Q: What does r2SCAN with HSE06's shift give for a-Sc0.5Y0.5Ox (remark: a learned potential made the glass)?
A: The calculated Tauc gap is 5.39 eV and the refractive index at 633 nm is 2.034.

Q: What does r2SCAN with HSE06's shift give for amorphous In91W9 oxide (remark: a learned potential made the glass)?
A: The calculated Tauc gap is 2.62 eV and the refractive index at 633 nm is 2.139.

Q: What does r2SCAN with HSE06's shift give for a-Ta0.71Al0.29O2.21 (remark: a learned potential made the glass)?
A: The calculated Tauc gap is 4.87 eV and the refractive index at 633 nm is 1.971.

Q: What does r2SCAN with HSE06's shift give for amorphous Hf84Si11Ta5 oxide (remark: a learned potential made the glass)?
A: The calculated Tauc gap is 5.34 eV and the refractive index at 633 nm is 2.035.

Q: What does r2SCAN with HSE06's shift give for a-Se0.37Ge0.26Te0.19Si0.18 (remark: a learned potential made the glass; this method failed a lab check: Tauc gap, between like materials)?
A: The calculated Tauc gap is 1.08 eV.

Q: What does r2SCAN with HSE06's shift give for a-Te0.74Ge0.19S0.07 (remark: a learned potential made the glass; this method failed a lab check: Tauc gap, between like materials)?
A: The calculated Tauc gap is 0.687 eV.

Task: estimate the r2SCAN with HSE06's shift result for a-Zr0.75La0.25O1.88 (remark: a learned potential made the glass).
Answer: calculated Tauc gap 5.14 eV and refractive index at 633 nm 2.143

Task: estimate the r2SCAN with HSE06's shift result for a-Si0.64Al0.2Ti0.16O1.9 (remark: a learned potential made the glass).
Answer: calculated Tauc gap 4.59 eV and refractive index at 633 nm 1.611

Q: What does r2SCAN with HSE06's shift give for amorphous Si74B26 oxide (remark: a learned potential made the glass)?
A: The calculated Tauc gap is 8.02 eV and the refractive index at 633 nm is 1.467.

Q: What does r2SCAN with HSE06's shift give for amorphous Ti32Nb26Ta11Te31 oxide (remark: a learned potential made the glass)?
A: The calculated Tauc gap is 3.66 eV and the refractive index at 633 nm is 2.241.

Task: estimate the r2SCAN with HSE06's shift result for amorphous Sn79Al21 oxide (remark: a learned potential made the glass).
Answer: calculated Tauc gap 2.49 eV and refractive index at 633 nm 1.995

Task: estimate the r2SCAN with HSE06's shift result for a-Se0.65Ge0.23Sb0.12 (remark: a learned potential made the glass; this method failed a lab check: Tauc gap, between like materials).
Answer: calculated Tauc gap 1.69 eV

Q: What does r2SCAN with HSE06's shift give for a-Zr0.67Ge0.05Te0.28Ox (remark: a learned potential made the glass)?
A: The calculated Tauc gap is 4.25 eV and the refractive index at 633 nm is 2.136.

Task: estimate the r2SCAN with HSE06's shift result for a-Ta0.72W0.2Ti0.08O2.56 (remark: a learned potential made the glass).
Answer: calculated Tauc gap 4.17 eV and refractive index at 633 nm 2.109

Task: estimate the r2SCAN with HSE06's shift result for amorphous silicon aluminum oxynitride (Al/(Si+Al) = 0.35, N/(N+O) = 0.53) (remark: a learned potential made the glass).
Answer: calculated Tauc gap 4.94 eV and refractive index at 633 nm 1.826

Q: What does r2SCAN with HSE06's shift give for a-Se0.61As0.33Ge0.06 (remark: a learned potential made the glass; this method failed a lab check: Tauc gap, between like materials)?
A: The calculated Tauc gap is 1.65 eV.